Computed values

Task: estimate the r2SCAN+rVV10//rev-vdW-DF2 result for the Langmuir–Hinshelwood step cyclo[C(CHCH₂)CHCHCHCHCH](a) + O(a) → cyclo[C(CHCH)CHCHCHCHCH](a) + OH(a) over Mo(110) (remark: not checked against measurements).
Answer: ΔE_rxn (species adsorbed separately) 0.84 eV

Q: What does RPBE//rev-vdW-DF2 give for the reaction Ru(C2H5)Cp(CO)2* → Ru(CH3CH)Cp(CO)2* + H* on Ru(10-15) (remark: this method puts whole depositions too far uphill)?
A: The ΔE_rxn (species adsorbed separately) is -0.42 eV.

Task: estimate the optB88-vdW//r2SCAN+rVV10 result for the reaction O-H* + HfCp(OMe)3 → O-Hf(OMe)3* + CpH (HfCp(OMe)3 = (cyclopentadienyl)trimethoxohafnium) on methylated amorphous SiO2 (a model of SiOCH), with 2.8 Si-CH3 and 1.4 OH per nm² (1.45 nm² cell) (remark: not checked against measurements; one patch of a glass that a learned potential made; the slab may have a lower form).
Answer: ΔE, separated reactants → adsorbed products -0.95 eV, energy of the separated products relative to the separated reactants -0.52 eV, overall reaction energy, separated reactants to separated products (annealed surface) -0.93 eV and energy of desorption of the volatile product 0.43 eV

Task: estimate the rev-vdW-DF2//r2SCAN+rVV10 result for the reaction TiCl3* → TiCl2* + Cl* (further dissociation; following TiCl4 → TiCl3* + Cl*; the grafted Ti is bonded to three Rh of the surface) on Rh(111) clean surface (A = 0.99 nm² per surface cell) (remark: not checked against measurements; its electronic state is in doubt; r2SCAN+rVV10's magnetism here may be an artefact).
Answer: reaction energy ΔE 0.14 eV and reaction energy into the product at the optimal site identified -0.08 eV